Relaxed structures from a DFT study of AlH(CH3) adsorbed on Al/Sc-terminated Al3Sc(111) precovered with 10.3 Sc per nm²

They can include metastable forms and reference structures, such as a clean host or a free molecule. Learned potentials proposed many of the starting structures, and made any amorphous part.

A slab (Al49CH4Sc28), relaxed in rev-vdW-DF2 with the first 32 atoms held:
82
Lattice="11.5808 0 0 -5.7904 10.0292 0 0 0 27.5" pbc="T T F"
Sc 0 0 6
Al 2.895 0 6
Sc 5.79 0 6
Al 8.686 0 6
Al -1.448 2.507 6
Al 1.448 2.507 6
Al 4.343 2.507 6
Al 7.238 2.507 6
Sc -2.895 5.015 6
Al 0 5.015 6
Sc 2.895 5.015 6
Al 5.79 5.015 6
Al -4.343 7.522 6
Al -1.448 7.522 6
Al 1.448 7.522 6
Al 4.343 7.522 6
Al 1.448 0.836 8.364
Al 4.343 0.836 8.364
Al 7.238 0.836 8.364
Al 10.133 0.836 8.364
Sc 0 3.343 8.364
Al 2.895 3.343 8.364
Sc 5.79 3.343 8.364
Al 8.686 3.343 8.364
Al -1.448 5.85 8.364
Al 1.448 5.85 8.364
Al 4.343 5.85 8.364
Al 7.238 5.85 8.364
Sc -2.895 8.358 8.364
Al 0 8.358 8.364
Sc 2.895 8.358 8.364
Al 5.79 8.358 8.364
Sc 2.89 1.672 10.734
Al 5.788 1.686 10.738
Sc 8.685 1.672 10.737
Al -2.892 6.671 10.746
Sc -0.004 6.692 10.731
Al 2.881 6.674 10.75
Sc 5.782 6.686 10.749
Al -4.346 9.197 10.729
Al -1.456 9.196 10.741
Al 1.448 9.196 10.742
Al 4.335 9.194 10.735
Al -0.004 1.678 10.762
Al -1.455 4.184 10.764
Al 1.445 4.183 10.766
Al 4.329 4.182 10.764
Al 7.242 4.183 10.765
Al -4.244 7.564 13.018
Al 4.229 7.56 13.028
Sc 5.78 0.032 13.062
Al -1.4 2.516 13.117
Al 1.394 2.508 13.112
Al 4.366 2.54 13.093
Al 7.2 2.54 13.092
Al 5.775 4.946 13.093
Al -0.009 4.958 13.085
Al -1.472 7.57 13.096
Al 1.46 7.574 13.104
Al -2.893 9.987 13.1
Al 2.876 9.987 13.104
Sc 5.782 9.985 13.102
Sc -2.89 5.029 13.203
Sc 2.867 5.025 13.194
Sc 5.798 6.831 15.234
Sc 2.898 1.655 15.445
Sc 8.685 1.67 15.443
Sc -0.008 6.645 15.416
Sc 5.781 3.279 15.494
Sc 0.015 3.39 15.488
Sc -2.92 8.323 15.478
Sc 2.907 8.34 15.488
Sc 0.038 9.912 16.008
Sc 0.018 0.127 16.085
Sc 3.371 4.961 16.281
Sc 8.403 4.987 16.383
H 4.807 3.856 17.32
Al 5.826 5.424 17.581
H 8.05 3.8 18.297
C 7.579 4.781 18.572
H -3.201 5.557 18.665
H 7.225 4.624 19.602

A slab (Al49CH4Sc28), relaxed in rev-vdW-DF2 with the first 32 atoms held:
82
Lattice="11.5808 0 0 -5.7904 10.0292 0 0 0 27.5" pbc="T T F"
Sc 0 0 6
Al 2.895 0 6
Sc 5.79 0 6
Al 8.686 0 6
Al -1.448 2.507 6
Al 1.448 2.507 6
Al 4.343 2.507 6
Al 7.238 2.507 6
Sc -2.895 5.015 6
Al 0 5.015 6
Sc 2.895 5.015 6
Al 5.79 5.015 6
Al -4.343 7.522 6
Al -1.448 7.522 6
Al 1.448 7.522 6
Al 4.343 7.522 6
Al 1.448 0.836 8.364
Al 4.343 0.836 8.364
Al 7.238 0.836 8.364
Al 10.133 0.836 8.364
Sc 0 3.343 8.364
Al 2.895 3.343 8.364
Sc 5.79 3.343 8.364
Al 8.686 3.343 8.364
Al -1.448 5.85 8.364
Al 1.448 5.85 8.364
Al 4.343 5.85 8.364
Al 7.238 5.85 8.364
Sc -2.895 8.358 8.364
Al 0 8.358 8.364
Sc 2.895 8.358 8.364
Al 5.79 8.358 8.364
Sc 2.893 1.688 10.73
Sc 8.685 1.674 10.738
Al 1.432 4.176 10.742
Al -2.903 6.668 10.741
Sc 0.002 6.683 10.723
Al 2.89 6.704 10.738
Sc 5.774 6.68 10.732
Al -4.36 9.204 10.735
Al -1.432 9.211 10.743
Al -0.002 1.673 10.758
Al 5.788 1.669 10.77
Al -1.462 4.182 10.757
Al 4.351 4.176 10.754
Al 7.237 4.179 10.764
Al 1.434 9.209 10.762
Al 4.34 9.197 10.762
Al -4.336 7.537 13.025
Al -1.471 7.531 13.008
Al -2.907 9.996 13.013
Al -1.394 2.542 13.089
Al 1.423 2.544 13.119
Al 7.19 2.536 13.085
Al 4.357 2.567 13.136
Al -0.011 4.956 13.095
Sc 2.861 5.049 13.054
Al 5.753 4.965 13.131
Al 1.478 7.564 13.07
Al 4.296 7.55 13.119
Al 2.891 9.969 13.096
Sc 0.002 0.011 13.156
Sc 5.768 0.015 13.229
Sc 8.666 5.022 13.187
Sc -2.881 8.337 15.237
Sc 8.715 1.67 15.392
Sc -0.002 6.701 15.415
Sc 2.919 1.551 15.455
Sc -0.005 3.321 15.492
Sc 5.874 3.275 15.498
Sc 5.847 6.694 15.466
Sc 2.822 8.35 15.484
Sc 3.071 4.809 15.966
Sc -5.561 9.858 16.198
Sc -2.86 5.318 16.255
Sc -0.231 9.693 16.313
H 1.05 8.084 16.559
Al -2.958 8.429 17.825
C -3.024 8.455 19.812
H -2.983 7.436 20.228
H -3.953 8.924 20.176
H -2.181 9.021 20.238

A slab (Al49CH4Sc28), relaxed in rev-vdW-DF2 with the first 32 atoms held:
82
Lattice="11.5808 0 0 -5.7904 10.0292 0 0 0 27.5" pbc="T T F"
Sc 0 0 6
Al 2.895 0 6
Sc 5.79 0 6
Al 8.686 0 6
Al -1.448 2.507 6
Al 1.448 2.507 6
Al 4.343 2.507 6
Al 7.238 2.507 6
Sc -2.895 5.015 6
Al 0 5.015 6
Sc 2.895 5.015 6
Al 5.79 5.015 6
Al -4.343 7.522 6
Al -1.448 7.522 6
Al 1.448 7.522 6
Al 4.343 7.522 6
Al 1.448 0.836 8.364
Al 4.343 0.836 8.364
Al 7.238 0.836 8.364
Al 10.133 0.836 8.364
Sc 0 3.343 8.364
Al 2.895 3.343 8.364
Sc 5.79 3.343 8.364
Al 8.686 3.343 8.364
Al -1.448 5.85 8.364
Al 1.448 5.85 8.364
Al 4.343 5.85 8.364
Al 7.238 5.85 8.364
Sc -2.895 8.358 8.364
Al 0 8.358 8.364
Sc 2.895 8.358 8.364
Al 5.79 8.358 8.364
Al 0.007 1.667 10.744
Sc 2.891 1.679 10.739
Al 5.776 1.662 10.748
Al -1.457 4.194 10.74
Al 1.435 4.18 10.745
Al 4.343 4.178 10.747
Al 7.235 4.189 10.741
Sc -0.006 6.688 10.734
Al 2.89 6.696 10.734
Sc 5.784 6.684 10.732
Al 1.423 9.199 10.742
Al 4.355 9.195 10.744
Sc 8.684 1.675 10.757
Al -2.901 6.688 10.763
Al -4.346 9.198 10.761
Al -1.449 9.2 10.77
Al -1.343 2.58 13.018
Al 7.129 2.57 13.008
Al 2.892 9.906 13.011
Al 1.426 2.556 13.12
Al 4.352 2.564 13.129
Al -0.005 4.982 13.117
Sc 2.871 5.047 13.059
Al 5.754 4.968 13.117
Sc 8.664 5.001 13.15
Al -4.313 7.545 13.097
Al -1.494 7.543 13.103
Al 4.305 7.538 13.097
Al 1.478 7.551 13.072
Al -2.905 9.974 13.094
Sc -0.012 0.021 13.165
Sc 5.788 0.02 13.199
Sc 8.691 1.661 15.127
Sc 2.907 1.597 15.445
Sc 0.033 6.743 15.444
Sc 5.812 6.678 15.448
Sc -0.034 3.308 15.501
Sc 5.876 3.276 15.497
Sc -2.921 8.345 15.471
Sc 2.87 8.366 15.462
Sc 2.998 4.822 15.989
Sc 11.313 0.116 16.215
Sc 8.719 4.734 16.188
Sc 6.165 0.045 16.261
H 1.11 8.154 16.556
Al 8.669 1.726 17.72
C 8.679 1.772 19.709
H 9.547 1.231 20.119
H 7.772 1.31 20.13
H 8.728 2.806 20.087

A slab (Al49CH4Sc28), relaxed in rev-vdW-DF2 with the first 32 atoms held:
82
Lattice="11.5808 0 0 -5.7904 10.0292 0 0 0 27.5" pbc="T T F"
Sc 0 0 6
Al 2.895 0 6
Sc 5.79 0 6
Al 8.686 0 6
Al -1.448 2.507 6
Al 1.448 2.507 6
Al 4.343 2.507 6
Al 7.238 2.507 6
Sc -2.895 5.015 6
Al 0 5.015 6
Sc 2.895 5.015 6
Al 5.79 5.015 6
Al -4.343 7.522 6
Al -1.448 7.522 6
Al 1.448 7.522 6
Al 4.343 7.522 6
Al 1.448 0.836 8.364
Al 4.343 0.836 8.364
Al 7.238 0.836 8.364
Al 10.133 0.836 8.364
Sc 0 3.343 8.364
Al 2.895 3.343 8.364
Sc 5.79 3.343 8.364
Al 8.686 3.343 8.364
Al -1.448 5.85 8.364
Al 1.448 5.85 8.364
Al 4.343 5.85 8.364
Al 7.238 5.85 8.364
Sc -2.895 8.358 8.364
Al 0 8.358 8.364
Sc 2.895 8.358 8.364
Al 5.79 8.358 8.364
Al 0 1.67 10.733
Sc 2.897 1.667 10.738
Al 5.788 1.686 10.736
Sc 8.68 1.671 10.74
Al -1.466 4.194 10.743
Al 1.452 4.186 10.739
Sc -0.002 6.698 10.74
Sc 5.783 6.688 10.743
Al -4.343 9.19 10.746
Al 1.452 9.194 10.739
Al 4.338 9.194 10.743
Al 4.335 4.182 10.753
Al 7.24 4.189 10.76
Al -2.899 6.684 10.762
Al 2.889 6.69 10.751
Al -1.461 9.19 10.752
Al -1.414 2.531 13.05
Al -0.007 4.962 13.049
Sc 5.796 0.035 13.051
Sc 11.572 0.008 13.083
Al 1.421 2.519 13.065
Al 4.366 2.538 13.122
Al 7.195 2.546 13.077
Al 5.769 4.949 13.096
Sc 2.871 5.032 13.117
Al -4.315 7.558 13.097
Al -1.476 7.57 13.121
Al 1.466 7.569 13.122
Al 4.286 7.554 13.097
Al -2.891 9.974 13.13
Al 2.891 9.971 13.115
Sc -2.903 5.03 13.187
Sc -0.002 3.321 15.35
Sc 8.699 1.706 15.428
Sc -0.011 6.602 15.449
Sc 5.771 6.656 15.416
Sc 2.876 1.646 15.485
Sc 5.828 3.318 15.486
Sc -2.939 8.264 15.498
Sc 2.897 8.298 15.51
Sc -0.118 9.822 15.963
Sc -0.007 0.106 16.058
Sc 2.851 4.906 16.123
Sc 8.763 4.706 16.233
H 7.586 3.037 16.557
Al -0.944 2.538 17.759
C -1.253 2.394 19.718
H 9.251 2.41 19.952
H -0.838 1.459 20.125
H -0.779 3.232 20.253

A slab (Al49CH4Sc28), relaxed in rev-vdW-DF2 with the first 32 atoms held:
82
Lattice="11.5808 0 0 -5.7904 10.0292 0 0 0 27.5" pbc="T T F"
Sc 0 0 6
Al 2.895 0 6
Sc 5.79 0 6
Al 8.686 0 6
Al -1.448 2.507 6
Al 1.448 2.507 6
Al 4.343 2.507 6
Al 7.238 2.507 6
Sc -2.895 5.015 6
Al 0 5.015 6
Sc 2.895 5.015 6
Al 5.79 5.015 6
Al -4.343 7.522 6
Al -1.448 7.522 6
Al 1.448 7.522 6
Al 4.343 7.522 6
Al 1.448 0.836 8.364
Al 4.343 0.836 8.364
Al 7.238 0.836 8.364
Al 10.133 0.836 8.364
Sc 0 3.343 8.364
Al 2.895 3.343 8.364
Sc 5.79 3.343 8.364
Al 8.686 3.343 8.364
Al -1.448 5.85 8.364
Al 1.448 5.85 8.364
Al 4.343 5.85 8.364
Al 7.238 5.85 8.364
Sc -2.895 8.358 8.364
Al 0 8.358 8.364
Sc 2.895 8.358 8.364
Al 5.79 8.358 8.364
Sc 2.891 1.678 10.728
Sc 8.679 1.677 10.74
Al -1.451 4.185 10.733
Al 1.438 4.178 10.743
Al 4.341 4.179 10.744
Al 7.231 4.184 10.735
Sc -0.007 6.685 10.727
Al 2.892 6.698 10.736
Sc 5.79 6.684 10.727
Al 0.006 1.652 10.757
Al 5.774 1.653 10.758
Al -2.899 6.695 10.765
Al -4.353 9.201 10.778
Al -1.447 9.2 10.785
Al 1.423 9.201 10.759
Al 4.358 9.202 10.762
Al -1.353 2.558 13.009
Al 7.122 2.561 13.008
Al 2.889 9.951 13.028
Al 1.419 2.553 13.093
Al 4.352 2.558 13.104
Al 0 4.975 13.097
Sc 2.881 5.04 13.071
Al 5.767 4.976 13.103
Sc 8.675 4.978 13.118
Al -4.301 7.531 13.107
Al -1.501 7.531 13.108
Al 1.472 7.545 13.073
Al 4.306 7.543 13.069
Al -2.901 9.978 13.093
Sc -0.003 0.013 13.288
Sc 5.783 0.017 13.284
Sc 8.672 1.744 15.179
Sc 2.875 1.636 15.422
Sc 0.002 6.695 15.436
Sc 5.777 6.707 15.437
Sc 2.894 8.358 15.41
Sc -0.037 3.3 15.468
Sc 5.815 3.306 15.479
Sc -2.909 8.39 15.486
Sc 2.894 4.939 16.034
Sc -2.895 5.061 16.115
Sc 6.169 0.017 16.495
Sc 11.216 0.014 16.538
Al 8.687 0.551 17.625
H 1.449 10.012 18.321
H 5.049 9.042 18.632
C 10.405 0.036 18.748
H -0.347 0.782 18.791
H 9.978 0.037 19.764
